Computed values

When N-vacancy defect near the interface between Si2N2O and Si(001) (2.4 Å into the amorphous Si2N2O from interface 1, at a site bonded to 3 Si) is calculated with TASK (remark: one site in one model; a metastable level in HSE06; the same calculation in HSE06 missed its lab check), the (0/-1) charge transition level above the Si VBM is 0.58 eV.

We ran hybrid DFT (HSE06) on a substitutional vanadium impurity at the Ge site in rutile GeO2 (charge -1, spin 1, about D2h symmetry, nucleus: Ge with 6 O at 1.84 to 1.92 Å, 3.44 Å from the atom with the most spin, mean of 4 alike) (remark: the isotropic part lacks core polarization) and found that its ⁷³Ge Fermi contact hyperfine interaction is -3.57 MHz and its anisotropic ⁷³Ge hyperfine coupling constant b (A∥ = a + 2b) is -0.16 MHz.

We ran DFT (PBEsol) on the band of the Mo-H stretch of MoH bonded to two N and O (one mode per cell) at the reacting site after the step O-Mo(NMe2)3* → O-MoH(NMe2)2* + MeN=CH2 (earlier: Mo(NMe2)4 binds at O-H and loses NMe2 as HNMe2) on alpha-cristobalite SiO2 (101) surface carrying 4.9 × 10¹⁴ single silanols/cm² (1.6 nm² cell) (remark: not checked against measurements; the product may have lower forms; rough, from few k-points) and found that its infrared intensity per cell, sum of the two in-plane polarizations is 510 km/mol.

When the band of the antisymmetric Ru-C stretch of CH bonded to two C and Ru (4 modes per cell) at the reacting site after the step RuCp2 → C10H9Ru* + H* (RuCp2 dissociates at a C-H bond of a ring) on Ir(111), with a quarter layer of O in fcc hollows (2×2) (1.0 nm² cell) is calculated with r²SCAN+rVV10 (remark: not checked against measurements; the product may have lower forms), the I_IR per cell (E ⊥ surface) is 13 km/mol.

We ran hybrid DFT (HSE06) on S migration by the vacancy mechanism in α-Al2O3 (space group R-3c) (path: the lowest for long-range travel within one plane, on O's site, paired with a vacancy of O, charge 0) (remark: a rival form or path lies close; not checked against measurements) and found that its lowest principal component of the activation elastic dipole tensor, transition state minus the orientation average of the ground state (positive if the crystal expands) is 0.6 eV, its ΔP_2 (ΔP_1 ≤ ΔP_2 ≤ ΔP_3), principal values of the saddle-point elastic dipole minus the orientation-averaged ground-state dipole, positive = expansive is 10.5 eV and its ΔP_max, largest principal elastic dipole of the transition state after subtracting the orientation-averaged ground-state dipole (positive for dilatation of the crystal) is 11.8 eV.

We ran DFT (PBEsol) on polar orthorhombic (Pca21) ZrO2 with Nd on 6.25% of the cation sites and compensating vacancies on 1.56% of the O sites ((001) film at 0% biaxial strain, one quasi-random Zr30Nd2O63 cell, single domain, axis 1 the long one and 3 along the polarization as counted from fluorite) (remark: not checked against measurements) and found that its elastic constant C11 is 337 GPa, its elastic constant C22 is 351 GPa, its elastic constant C33 is 346 GPa, its elastic constant C23 is 120 GPa, its elastic constant C13 is 110 GPa and its elastic constant C12 is 137 GPa.

When Bi on C's site at the intrinsic stacking fault on (111) in C (space group Fd-3m) (charge 0, with its carrier, as in a heavily doped crystal) is calculated with DFT (r2SCAN), the magnetic moment of Bi at the site nearest the fault plane is 0.15 μB and the magnetic moment of Bi far from the fault is 0.14 μB.

When the reaction Ti(N(CH3)2)2Cl* → Ti(N(CH3)2)Cl* + N(CH3)2* on Si/Ti-terminated C54-TiSi2(131) (axes a < b < c) is calculated with rev-vdW-DF2 (remark: this method missed its lab check), the forward barrier E_a,fwd, referenced to the adsorbed reactant is 1.10 eV.

We ran r²SCAN+rVV10 on a heterobilayer with HfS2 on top of polar CuBiP2S6 (√3×√3 on 1×1 cells, rotated by 30°, the polar layer strained to fit, the polar layer's dipole away from HfS2, which lies on its side without the Cu) (remark: not checked against measurements) and found that its valence band maximum relative to the vacuum above (at 0.47 of the way from Γ to M in the supercell's folded zone) is -6.401 eV, its VBM weight on layer 1 from the bottom is 98 %, its VBM weight on layer 2 from the bottom is 2 %, its E_C − E_vac,top at M (supercell folded Brillouin zone) is -5.114 eV, its share of the CBM partial charge density in layer 1 from the bottom is 1 % and its share of the CBM partial charge density in layer 2 from the bottom is 99 %.

We ran transition-state theory on PBEsol on a lone rhodium adatom at an A step on Rh(111) whose edge has bismuth in every second site (remark: the same calculation in r2SCAN+rVV10 missed its lab check on barriers; the adatom is metastable, as it's lower once it enters or rearranges the surface; the added element's arrangement is assumed; the prefactor is assumed, and may be tenfold off; only a scale, as the barrier is under 3 kT) and found that its on-terrace surface-diffusion hopping rate per path at 250 °C is 2.1e+11 s⁻¹ and its on-terrace surface-diffusion hopping rate per path at 400 °C is 4e+11 s⁻¹.

When the N interstitial (N_i) in ζ-Nb2O5 (in the growth that favours it most, with chemical potentials relative to the elements of -1.03 eV for N) is calculated with r²SCAN with HSE06 band edges (remark: a lower state may be missing; not checked against measurements), the formation energy at the VBM for charge state +4 is -3.28 eV, the formation energy at the VBM for charge state +3 is -2.10 eV, the formation energy at the VBM for charge state +2 is 0.58 eV, the formation energy at the VBM for charge state 0 is 5.06 eV, the formation energy at the VBM for charge state -1 is 7.99 eV and the formation energy at the VBM for charge state -2 is 12.31 eV.

When vacancy-mediated Mn diffusion in Nb2N (space group P-31m) (on Nb's site, paired with a vacancy of Nb) is calculated with DFT (r2SCAN), the Bader charge on Mn in the most stable configuration is 0.62 e, the magnetic moment of Mn in the lowest-energy state is 3.39 μB, the relaxation volume in the lowest-energy state is -6.8 Å^3 and the shortest Mn-N distance in the lowest-energy state is 2.10 Å.